DFT results

- wurtzite GaN [P6_3mc], Ga_N center, charge +2, spin 1, about C3v symmetry, nucleus: N with 4 Ga at 1.91 to 1.96 Å, 3.28 Å from the atom with the most spin, mean of 6 alike: PBEsol on HSE06 geometries isotropic part of the nitrogen-14 hyperfine tensor 6.79 MHz, axial part b of the ¹⁴N hyperfine interaction (A∥ = a_iso + 2b) 1.95 MHz, ¹⁴N quadrupole coupling constant e²qQ/h 0.47 MHz, Voronoi atomic spin population ρ 0.078 electrons
- 4H-SiC [P63mc], P on Si's site next to interstitial N, 4H polytype, charge +1, spin 1/2, on the quasi-cubic site of Si, about C1 symmetry, nucleus: N with 1 C at 1.36 Å and 2 Si at 1.70 to 1.72 Å, part of the defect, 1.36 Å from the atom with the most spin: r²SCAN on HSE06 geometries (remark: in a test radical the isotropic part was over 25% off the all-electron value) isotropic part of the nitrogen-14 hyperfine tensor 2.35 MHz, axial part b of the ¹⁴N hyperfine interaction (A∥ = a_iso + 2b) 4.69 MHz
- beta-Si3N4, V_Si–O_i center, charge -3, spin 1/2, about Cs symmetry, nucleus: N with 2 Si at 1.61 to 1.62 Å, 3.65 Å from the atom with the most spin: DD-PBE0 on HSE06 geometries isotropic part of the nitrogen-14 hyperfine tensor 5.70 MHz, axial part b of the ¹⁴N hyperfine interaction (A∥ = a_iso + 2b) 0.89 MHz, ¹⁴N quadrupole coupling constant e²qQ/h 1.17 MHz, Voronoi atomic spin population ρ 0.017 electrons
- sinoite (Si2N2O), N_O–H_i center, charge +1, spin 1/2, about Cs symmetry, nucleus: N with 3 Si at 1.70 to 1.74 Å, 2.7 Å from the atom with the most spin, mean of 2 alike: HSE06 hybrid DFT isotropic part of the nitrogen-14 hyperfine tensor 8.25 MHz, axial part b of the ¹⁴N hyperfine interaction (A∥ = a_iso + 2b) 6.84 MHz, ¹⁴N quadrupole coupling constant e²qQ/h -1.39 MHz, asymmetry of the EFG tensor 0.08, Voronoi atomic spin population ρ 0.123 electrons, local s-channel spin population (PAW-sphere projection) 0.005 electrons
- BN [F-43m], O on N's site, charge 0, spin 1/2, about Td symmetry, nucleus: N with 4 B at 1.56 to 1.57 Å, 2.98 Å from the atom with the most spin, mean of 6 alike: PBEsol on HSE06 geometries (remark: this charge is never the stable one; may not be the lowest state of this charge; not fully relaxed; the cell is far too small for this state) isotropic part of the nitrogen-14 hyperfine tensor 14.3 MHz, axial part b of the ¹⁴N hyperfine interaction (A∥ = a_iso + 2b) -0.02 MHz, ¹⁴N quadrupole coupling constant e²qQ/h -0.03 MHz, Voronoi atomic spin population ρ 0.004 electrons
- hafnon (HfSiO4), N_O–H_i center, charge +1, spin 1/2, about C1 symmetry, nucleus: N with 1 H at 1.03 Å, 1 Si at 1.75 Å and 2 Hf at 2.23 to 2.69 Å, part of the defect and with the most spin: HSE06 hybrid DFT (remark: this charge is never the stable one) isotropic part of the nitrogen-14 hyperfine tensor 25.2 MHz, axial part b of the ¹⁴N hyperfine interaction (A∥ = a_iso + 2b) 38.0 MHz, ¹⁴N quadrupole coupling constant e²qQ/h 4.62 MHz, asymmetry of the EFG tensor 0.57, Voronoi atomic spin population ρ 0.734 electrons, local s-channel spin population (PAW-sphere projection) 0.019 electrons
- wurtzite ZnO, N_O center, charge +2, spin 1/2, about Cs symmetry, nucleus: N with 1 O at 1.36 Å and 3 Zn at 1.93 to 2.13 Å, part of the defect and with the most spin: PBEsol on HSE06 geometries (remark: this charge is never the stable one) isotropic part of the nitrogen-14 hyperfine tensor 13.3 MHz, axial part b of the ¹⁴N hyperfine interaction (A∥ = a_iso + 2b) 23.2 MHz, ¹⁴N quadrupole coupling constant e²qQ/h -4.71 MHz, Voronoi atomic spin population ρ 0.447 electrons
- monoclinic InGaZnO4 [P2/m], Al_Ga–N_O center, Ga and Zn ordered in rows, charge +2, spin 1/2, on the O site with 2 Ga and 2 Zn at a mean 1.99 Å, about Cs symmetry, nucleus: N with 1 O at 1.37 Å, 1 Al at 1.85 Å and 2 Zn at 2.11 to 2.12 Å, part of the defect and with the most spin: PBEsol on HSE06 geometries isotropic part of the nitrogen-14 hyperfine tensor 12.2 MHz, axial part b of the ¹⁴N hyperfine interaction (A∥ = a_iso + 2b) 24.1 MHz, ¹⁴N quadrupole coupling constant e²qQ/h -5.88 MHz, Voronoi atomic spin population ρ 0.456 electrons
- w-AlN, C_N center, charge +1, spin 1, about C1 symmetry, nucleus: N with 4 Al at 1.87 to 1.90 Å, 3.05 Å from the atom with the most spin: r²SCAN on HSE06 geometries (remark: in a test radical the isotropic part was over 25% off the all-electron value) isotropic part of the nitrogen-14 hyperfine tensor 2.74 MHz, axial part b of the ¹⁴N hyperfine interaction (A∥ = a_iso + 2b) 1.85 MHz
- alpha-Al2O3 [R-3c], N on O's site next to N on O's site, charge +1, spin 1/2, about C1 symmetry, nucleus: N with 1 N at 1.42 Å and 3 Al at 1.93 to 2.05 Å, part of the defect and with the most spin: DD-PBE0 on HSE06 geometries isotropic part of the nitrogen-14 hyperfine tensor 22.6 MHz, axial part b of the ¹⁴N hyperfine interaction (A∥ = a_iso + 2b) 29.9 MHz, ¹⁴N quadrupole coupling constant e²qQ/h -5.25 MHz, Voronoi atomic spin population ρ 0.570 electrons
- bixbyite In2O3 [Ia-3], N_O–N_O center, charge +3, spin 1/2, about C1 symmetry, nucleus: N with 1 N at 1.18 Å and 2 In at 2.40 to 2.45 Å, part of the defect and with the most spin: r²SCAN on HSE06 geometries (remark: in a test radical the isotropic part was over 25% off the all-electron value) isotropic part of the nitrogen-14 hyperfine tensor 17.2 MHz, axial part b of the ¹⁴N hyperfine interaction (A∥ = a_iso + 2b) 23.9 MHz
- diamond cubic Si [Fd-3m], C_Si–N_Si center, charge 0, spin 1/2, about C3v symmetry, nucleus: N with 3 Si at 1.83 Å, part of the defect, 3.56 Å from the atom with the most spin: DD-PBE0 on HSE06 geometries (remark: sensitive to the k-mesh; rough, as it's sensitive to the k-mesh) isotropic part of the nitrogen-14 hyperfine tensor 5.42 MHz, axial part b of the ¹⁴N hyperfine interaction (A∥ = a_iso + 2b) 0.08 MHz
- low quartz (SiO2), B_Si–N_O center, charge 0, spin 1, about C1 symmetry, nucleus: N with 1 B at 1.63 Å and 1 Si at 1.78 Å, part of the defect and with the most spin: HSE06 hybrid DFT (remark: the ground state is unsure; HSE06, which gave the structure, may spread the hole too far) isotropic part of the nitrogen-14 hyperfine tensor 24.8 MHz, axial part b of the ¹⁴N hyperfine interaction (A∥ = a_iso + 2b) -21.9 MHz, ¹⁴N quadrupole coupling constant e²qQ/h -4.24 MHz, asymmetry of the EFG tensor 0.05, Voronoi atomic spin population ρ 1.746 electrons, local s-channel spin population (PAW-sphere projection) 0.040 electrons